Calculated properties

| Formula | Symmetry | Case | Theory | Remark | Result |
|---|---|---|---|---|---|
| AlB2N2P | I-4m2, no. 119 | -1.5% uniaxial strain along [001] | DFT (r2SCAN) | - | calculated energy band gap 1.40 eV |
| AuSbS2 | Pnma, no. 62 | - | BEEF-vdW | - | hole effective mass (harmonic mean over directions) 1.004 m_e |
| Au4Mo | R-3m, no. 166 | - | AM05 | doubtful: it includes the strain energy of another functional's geometry | E_form 0.12 eV/atom |
| NiPtRu2 | Cmmm, no. 65 | +1.6% biaxial strain in the (100) plane | hybrid DFT (HSE06) | - | cell volume per atom 13.4 Å³/atom |
| LuY2K3Te6 | C2/m, no. 12 | - | DFT (r2SCAN) | - | relative permittivity ε_r (electronic contribution, averaged over directions) 5.852; directionally averaged long-wavelength refractive index 2.419 |
| LiIBr2 | P63/mmc, no. 194 | - | MACE-MPA-0 (machine-learned potential) | - | E_form -0.98 eV/atom |
| Na2MoO2Se2 | C2/c | on the lattice of Na2MoO2S2 | HISS | doubtful: it relaxed to a cell whose proportions differ from the given one's by over 8% | calculated E_g (direct) 2.640 eV |
| Pt2PbSrBa2O6 | Cm, no. 8 | +0.8% biaxial strain in the (010) plane | DFT-PBEsol | - | cell volume per atom 16.4 Å³/atom |
| Cu5Pd3 | Cmmm, no. 65 | +1.6% uniaxial strain along [001] | hybrid DFT (HSE06) | doubtful: it relaxed to a cell whose proportions differ from the given one's by over 8% | electronic density of states near the Fermi level (within about 0.2 eV) 0.231 states/eV per atom; E_strained − E_unstrained -1.034 meV atom⁻¹; stress along the uniaxial loading direction (positive for tension) -1.244 GPa |
| Ru3Pt3GeSi2 | P-62m, no. 189 | - | DFT (r2SCAN) | - | E_form -0.32 eV/atom |
| ZnCoMn2 | P4mm, no. 99 | +1.5% biaxial strain in the (100) plane, other dimensions held | rev-vdW-DF2 | - | electronic density of states near the Fermi level (within about 0.2 eV) 1.240 states/eV per atom; mean Fermi speed 1.543 10⁵ m/s; spin polarisation of the electronic states near the Fermi level 0.02 %; largest on-site spin moment 3.305 μ_B |
| RbAgH2Br4 | I222 | - | mTASK | - | CBM effective mass 0.58 m_e |
| LiKB2O4 | I-4, no. 82 | - | hybrid DFT (HSE06) | - | calculated energy band gap 7.71 eV |
| TeP2O6F2 | P-3, no. 147 | +1% biaxial strain in the (0001) plane | rVV10 | - | lowest ω_opt(Γ) (< 0 if imaginary) 62.60 cm^-1 |
| Ti3Ge | Pm-3m, no. 221 | - | r2SCAN+SOC | - | electronic density of states near the Fermi level (within about 0.2 eV) 1.030 states/eV per atom |
| wurtzite ZnS | - | -4.5% uniaxial strain along [1-100], other dimensions held | PET-OMAD-S+D3(BJ) (machine-learned potential) | - | E_strained − E_unstrained 15.93 meV atom⁻¹; stress along the uniaxial loading direction (positive for tension) -6.136 GPa |
| SrMgAl4 | P6/mmm | -2% uniaxial strain along [11-20] | vdW-DF-cx | - | electronic density of states near the Fermi level (within about 0.2 eV) 0.479 states/eV per atom |
| MoV2 | Fmmm, no. 69 | - | DFT-PBEsol | - | K_0 224 GPa |
| foordite Nb2SnO6 | - | - | DFT (r2SCAN) | - | low-frequency dielectric constant 106.4 |
| InSnRbBr4Cl2 | C2, no. 5 | -2.4% biaxial strain in the (001) plane, other dimensions held | DFT-PBEsol | - | calculated E_g (direct) 2.294 eV |
| PdRb2F3Cl | Amm2, no. 38 | +4.5% shear strain between [001] and [010] | DFT-PBEsol | - | calculated E_g (direct) 1.694 eV |
| AgCaPO4 | I-4, no. 82 | - | DFT-PBEsol | - | low-frequency dielectric constant 7.0 |
| Rh3La2Ge | R-3m, no. 166 | -1.5% biaxial strain in the (0001) plane | optB88-vdW | - | electronic density of states near the Fermi level (within about 0.2 eV) 0.535 states/eV per atom |
| Ti5Rh4Ru | P4/mmm, no. 123 | - | DFT-PBEsol | without LO-TO splitting | ω_max(Γ) 295 cm^-1 |